Calculated properties

* SnScAuS3 (space group Pnma, #62): DFT (r2SCAN) stiffness coefficient c11 71.9 GPa, stiffness coefficient c12 35.3 GPa, stiffness coefficient c13 30.1 GPa, stiffness coefficient c22 88.0 GPa, stiffness coefficient c23 28.9 GPa, stiffness coefficient c33 146 GPa
* C14H18BrClN2 (space group P-1, #2): r2SCAN+rVV10 stiffness coefficient c44 5.6 GPa, stiffness coefficient c55 5.1 GPa, stiffness coefficient c66 7.9 GPa, stiffness coefficient c14 -1.6 GPa, stiffness coefficient c15 -2.3 GPa, stiffness coefficient c16 2.8 GPa
* C8H18Si2 (space group P21/c): r2SCAN+rVV10 stiffness coefficient c44 4.5 GPa, stiffness coefficient c55 4.7 GPa, stiffness coefficient c66 4.9 GPa, stiffness coefficient c15 0.4 GPa, stiffness coefficient c25 -1.3 GPa, stiffness coefficient c35 -0.2 GPa
* Pd5Cu2Au5 (space group C2/m): DFT (r2SCAN) stiffness coefficient c44 72.1 GPa, stiffness coefficient c55 58.8 GPa, stiffness coefficient c66 61.8 GPa, stiffness coefficient c15 3.1 GPa, stiffness coefficient c25 -2.5 GPa, stiffness coefficient c35 5.6 GPa
* Sn3GaMg4 (space group Pmm2, #25): DFT (r2SCAN) (remark: elastically unstable) stiffness coefficient c11 82.7 GPa, stiffness coefficient c12 14.7 GPa, stiffness coefficient c13 41.3 GPa, stiffness coefficient c22 80.5 GPa, stiffness coefficient c23 34.4 GPa, stiffness coefficient c33 80.4 GPa
* Rh3RuZr4 (space group P4/mmm, #123): DFT (r2SCAN) stiffness coefficient c11 224 GPa, stiffness coefficient c12 146 GPa, stiffness coefficient c13 170 GPa, stiffness coefficient c33 195 GPa, stiffness coefficient c44 47.2 GPa, stiffness coefficient c66 47.7 GPa
* Tb4Mg3Co2 (space group P2/m): DFT (r2SCAN) stiffness coefficient c44 35.5 GPa, stiffness coefficient c55 35.6 GPa, stiffness coefficient c66 29.4 GPa, stiffness coefficient c15 6.5 GPa, stiffness coefficient c25 1.6 GPa, stiffness coefficient c35 1.3 GPa
* Zn7Ni5Ca (space group Imm2, #44): DFT (r2SCAN) stiffness coefficient c11 214 GPa, stiffness coefficient c12 78.5 GPa, stiffness coefficient c13 71.4 GPa, stiffness coefficient c22 237 GPa, stiffness coefficient c23 54.3 GPa, stiffness coefficient c33 235 GPa
* ZnMg2O3 (space group Cc, #9): DFT (r2SCAN) stiffness coefficient c44 40.4 GPa, stiffness coefficient c55 41.2 GPa, stiffness coefficient c66 59.8 GPa, stiffness coefficient c15 26.6 GPa, stiffness coefficient c25 -27.4 GPa, stiffness coefficient c35 -0.6 GPa
* BaSr2Mg2 (space group P4/mbm): DFT (r2SCAN) stiffness coefficient c11 25.8 GPa, stiffness coefficient c12 8.3 GPa, stiffness coefficient c13 14.4 GPa, stiffness coefficient c33 18.2 GPa, stiffness coefficient c44 13.4 GPa, stiffness coefficient c66 8.5 GPa
* Mo12Ge3Si (space group Pmmm, #47): DFT (r2SCAN) stiffness coefficient c44 115 GPa, stiffness coefficient c55 115 GPa, stiffness coefficient c66 115 GPa
* LaMgPt2Al2 (space group P-3m1): DFT (r2SCAN) stiffness coefficient c11 185 GPa, stiffness coefficient c12 92.0 GPa, stiffness coefficient c13 69.8 GPa, stiffness coefficient c33 123 GPa, stiffness coefficient c44 19.4 GPa, stiffness coefficient c14 5.0 GPa
* NbLi8O6 (space group P-1, #2): DFT (r2SCAN) stiffness coefficient c45 1.9 GPa, stiffness coefficient c46 -17.6 GPa, stiffness coefficient c56 -0.5 GPa
* Pt9TaSc2 (space group P4/mmm, #123): DFT (r2SCAN) stiffness coefficient c11 344 GPa, stiffness coefficient c12 183 GPa, stiffness coefficient c13 185 GPa, stiffness coefficient c33 338 GPa, stiffness coefficient c44 134 GPa, stiffness coefficient c66 135 GPa
* Sr6Fe(CN2)2N3 (space group P21212): DFT (r2SCAN) stiffness coefficient c44 21.9 GPa, stiffness coefficient c55 27.2 GPa, stiffness coefficient c66 31.1 GPa
* CsLiSO3·2H2O (space group Cm, #8): DFT (r2SCAN) stiffness coefficient c44 7.2 GPa, stiffness coefficient c55 8.2 GPa, stiffness coefficient c66 5.8 GPa, stiffness coefficient c15 0.6 GPa, stiffness coefficient c25 -1.5 GPa, stiffness coefficient c35 -0.3 GPa